Simulation summary

CCSD(T)//PBE0-D3(BJ) predicts that the gas-phase reaction Zr(tBu)Cl3 → ZrHCl3 + Me2C=CH2 (remark: not checked against measurements) has a ΔH_rxn at 298 K of 120.8 kJ mol⁻¹.
r²SCAN-D4//ωB97X-D3(BJ) gives the gas-phase reaction MoCl5 + C6H5OH → Mo(OC6H5)Cl4 + HCl (second reactant: a molecular model of a phenolic hydroxyl; surface modeled: an oxidised carbon mask, or a resist) (remark: not checked against measurements) a ΔrH(298 K) of -27.8 kJ mol⁻¹.
CCSD(T)//PBE0-D3(BJ) predicts that the gas-phase reaction SiH3(NEt2) + NH3 → SiH3(NH2) + HNEt2 (remark: not checked against measurements) has a ΔH_rxn at 298 K of -1.7 kJ mol⁻¹.
RPBE//PBE0-D3(BJ) gives the gas-phase reaction SiI3N(CH3)2 → SiI3NCH3 + CH3 (remark: not checked against measurements; a structure keeps a stray imaginary mode) a ΔrH(298 K) of 293.5 kJ mol⁻¹.
ωB97M-V//ωB97X-D3(BJ) gives the exchange reaction Pt(CH2CHCH2)2(g) + Al(CH3)3(g) → Pt(CH2CHCH2)(CH3)(g) + Al(CH2CHCH2)(CH3)2(g) (remark: not checked against measurements) a ΔrH(298 K) of 118.4 kJ mol⁻¹, a Gibbs free energy of the products relative to the reactants at 100 °C and 1 bar of 104.9 kJ mol⁻¹, a Gibbs free energy of the products relative to the reactants at 200 °C and 1 bar of 100.9 kJ mol⁻¹, a Gibbs free energy of the products relative to the reactants at 300 °C and 1 bar of 96.8 kJ mol⁻¹ and a Gibbs free energy of the products relative to the reactants at 400 °C and 1 bar of 92.6 kJ mol⁻¹.
PW6B95-D3(BJ)//ωB97X-D3(BJ) gives the gas-phase addition RuO4 + H2O → RuO3(OH)2 (remark: not checked against measurements; a species has a lower, rearranged form) a ΔrH(298 K) of 100.5 kJ mol⁻¹.
CCSD(T)//PBE0-D3(BJ) gives the gas-phase reaction SeH(SMe) → Se + MeSH (remark: not checked against measurements) a ΔH_rxn at 298 K of 178.0 kJ mol⁻¹.
RPBE//PBE0-D3(BJ) predicts that the gas-phase reaction Ni(tmeda)Cl2 → Ni(CH3N(CH2)CH2CH2N(CH3)CH3)Cl + HCl (tmeda: tetramethylethylenediamine) (remark: not checked against measurements; a ground state's spin is unsure) has a ΔrH(298 K) of 163.8 kJ mol⁻¹.
CCSD(T)//PBE0-D3(BJ) gives the gas-phase reaction AlMe3 + NH3 → AlMe2(NH2) + CH4 (remark: not checked against measurements) a ΔH_rxn at 298 K of -104.4 kJ mol⁻¹.
ωB97M-V//PBE0-D3(BJ) predicts that the gas-phase reaction Co(EtCp)2 + HF → Co(EtCp)F + EtCpH (remark: not checked against measurements; a ground state's spin is unsure) has a ΔH_rxn at 298 K of 56.3 kJ mol⁻¹, a free energy change ΔG for the reaction at 298 K, 1 bar of 31 kJ mol⁻¹, a free energy change ΔG for the reaction at 500 K, 1 bar of 16 kJ mol⁻¹ and a free energy change ΔG for the reaction at 700 K, 1 bar of 2 kJ mol⁻¹.
PBE0-D3(BJ) predicts that the gas-phase reaction Ti(NEt2)(OMe)3 → Ti(NHEt)(OMe)3 + C2H4 (remark: not checked against measurements) has a ΔH_rxn at 298 K of 94.4 kJ mol⁻¹ and a ΔS_rxn at 298 K and 1 bar of 171 J/(mol K).
PBE0-D3(BJ) predicts that the gas-phase reaction HMe-amd → CH3NC(CH3)NH + CH3 (HMe-amd: N,N'-dimethylacetamidine) (remark: not checked against measurements) has a ΔrH(298 K) of 324.0 kJ mol⁻¹ and a ΔS_rxn (298 K, 1 bar) of 161 J/(mol K).
PBE0-D3(BJ)//ωB97X-D3(BJ) predicts that the gas-phase silylation Rh(C2H4)2(acac) + Si2H6 → Rh(C2H4)2(SiH3) + SiH3OC(CH3)(CHC(CH3)(O)) (acac: acetylacetonate) (remark: not checked against measurements) has a ΔrH(298 K) of 29.7 kJ mol⁻¹.
CCSD(T)//PBE0-D3(BJ) gives the gas-phase reaction SiI3N(C(CH3)(NCH3))(CH3) → SiIN(C(CH3)(NCH3))(CH3) + I2 (remark: not checked against measurements) a ΔrH(298 K) of 249.6 kJ mol⁻¹.
optB88-vdW//PBE0-D3(BJ) gives the gas-phase reaction CoCl2 → CoCl + Cl a ΔrH(298 K) of 397.0 kJ mol⁻¹.
ωB97M-V//PBE0-D3(BJ) predicts that the gas-phase reaction HfF4 → HfF3 + F (remark: not checked against measurements) has a ΔrH(298 K) of 665.3 kJ mol⁻¹.
PBE0-D3(BJ)//ωB97X-D3(BJ) gives the gas-phase abstraction Ru(cymene)(tmm) + CH3 → Ru(cyclo[C(C(CH3)2)CHCHC(CH3)CHCH])(tmm) + CH4 (cymene: p-cymene, tmm: trimethylenemethane) (remark: the same calculation in ωB97M-V missed its lab check on transition metals' reaction enthalpies) a ΔrH(298 K) of -79.4 kJ mol⁻¹.
r²SCAN+rVV10//PBE0-D3(BJ) gives the gas-phase reaction NO → N + O (remark: not checked against measurements) a ΔrH(298 K) of 632.3 kJ mol⁻¹.
ωB97M-V//ωB97X-D3(BJ) gives the reaction RhCl(CO)2(g) + SiH2Cl2(g) → Rh(SiHCl2)(CO)2(g) + HCl(g) (remark: not checked against measurements) a ΔrH(298 K) of 6.5 kJ mol⁻¹, a Gibbs free energy of the products relative to the reactants at 100 °C and 1 bar of 14.8 kJ mol⁻¹, a Gibbs free energy of the products relative to the reactants at 200 °C and 1 bar of 17.5 kJ mol⁻¹, a Gibbs free energy of the products relative to the reactants at 300 °C and 1 bar of 20.0 kJ mol⁻¹ and a Gibbs free energy of the products relative to the reactants at 400 °C and 1 bar of 22.5 kJ mol⁻¹.
ωB97M-V//ωB97X-D3(BJ) gives the oxidative addition PtCl2(CO)2(g) + HCl(g) → PtHCl3(CO)2(g) (remark: this method missed its lab check on transition metals' reaction enthalpies) a ΔrH(298 K) of 113.0 kJ mol⁻¹, a Gibbs free energy of the products relative to the reactants at 100 °C and 1 bar of 163.4 kJ mol⁻¹, a Gibbs free energy of the products relative to the reactants at 200 °C and 1 bar of 177.3 kJ mol⁻¹, a Gibbs free energy of the products relative to the reactants at 300 °C and 1 bar of 191.2 kJ mol⁻¹ and a Gibbs free energy of the products relative to the reactants at 400 °C and 1 bar of 205.0 kJ mol⁻¹.
ωB97M-V//PBE0-D3(BJ) gives the gas-phase reaction ZnF2 → ZnF + F a ΔrH(298 K) of 498.6 kJ mol⁻¹.
CCSD(T)//PBE0-D3(BJ) predicts that the gas-phase reaction MoOF → MoF + O (remark: not checked against measurements) has a ΔrH(298 K) of 638.5 kJ mol⁻¹.
RPBE//PBE0-D3(BJ) gives the gas-phase reaction WO2I2 → WOI2 + O (remark: not checked against measurements) a ΔrH(298 K) of 686.2 kJ mol⁻¹.
CCSD(T)//ωB97X-D3(BJ) gives the gas-phase reaction Al(CH3CH(CH3)O)(CH3)2 + Si(NH2)4 → Al(CH3CH(CH3)O)(CH3)(NH2) + Si(CH3)(NH2)3 (second reactant: a molecular model of an amino group; surface modeled: silicon nitride) (remark: not checked against measurements; the pair has a much lower bound form, so the molecule may stay on the site instead) a ΔrH(298 K) of -20.5 kJ mol⁻¹.
r²SCAN-D4//ωB97X-D3(BJ) gives the oxidative addition Ru(CH2CHCHCH2)(CO)2(g) + SiH2Cl2(g) → Ru(CH2CHCHCH2)(SiH2Cl)Cl(CO)2(g) (remark: the same calculation in ωB97M-V missed its lab check on transition metals' reaction enthalpies) a ΔrH(298 K) of -42.3 kJ mol⁻¹.
ωB97M-V//ωB97X-D3(BJ) gives the gas-phase reaction MoOF4 + HOSiH2OSiH2OH → MoO(OSiH2OSiH2OH)F3 + HF (second reactant: a molecular model of a pair of neighbouring silanols; surface modeled: silica) (remark: not checked against measurements; the new group bends back onto the metal, which a surface may not allow) a ΔrH(298 K) of -42.9 kJ mol⁻¹, a Gibbs free energy of the products relative to the reactants at 100 °C and 1 bar of -24.3 kJ mol⁻¹, a Gibbs free energy of the products relative to the reactants at 200 °C and 1 bar of -19.6 kJ mol⁻¹, a Gibbs free energy of the products relative to the reactants at 300 °C and 1 bar of -15.0 kJ mol⁻¹ and a Gibbs free energy of the products relative to the reactants at 400 °C and 1 bar of -10.6 kJ mol⁻¹.
r²SCAN-D4//PBE0-D3(BJ) predicts that the gas-phase reaction SiMe2Cl2 + NH3 → SiMeCl2(NH2) + CH4 has a ΔH_rxn at 298 K of -59.7 kJ mol⁻¹.
PBE0-D3(BJ) predicts that the gas-phase reaction Sn(iPr)4 → SnH(iPr)3 + propene (remark: not checked against measurements) has a ΔH_rxn at 298 K of 101.0 kJ mol⁻¹ and a ΔS_rxn at 298 K and 1 bar of 185 J/(mol K).
r²SCAN-D4//PBE0-D3(BJ) predicts that the gas-phase reaction Zn(vinyl)Cl → ZnHCl + C2H2 (remark: not checked against measurements) has a ΔH_rxn at 298 K of 171.3 kJ mol⁻¹.
PBE0-D3(BJ)//ωB97X-D3(BJ) predicts that the gas-phase reaction Ru(dmbd)(CO)2 + Si(NH2)4 → RuH(NHSi(NH2)3)(dmbd)(CO)2 (second reactant: a molecular model of an amino group; surface modeled: silicon nitride; dmbd: 2,3-dimethylbutadiene) (remark: not checked against measurements; the pair has a much lower bound form, so the molecule may stay on the site instead; the new group bends back onto the metal, which a surface may not allow; the path may end in a higher isomer of the product) has a ΔrH(298 K) of 13.1 kJ mol⁻¹.
CCSD(T)//ωB97X-D3(BJ) gives the gas-phase abstraction pathway from MoCl4 + CH3 to MoCl3 + CH3Cl (remark: the same calculation in ωB97M-V missed its lab check on transition metals' reaction enthalpies) a ΔrH(298 K) of -23.1 kJ mol⁻¹.
PBE0-D3(BJ) gives the gas-phase reaction CO → C + O (remark: not checked against measurements) a ΔrH(298 K) of 1059.1 kJ mol⁻¹ and a ΔS_rxn (298 K, 1 bar) of 122 J/(mol K).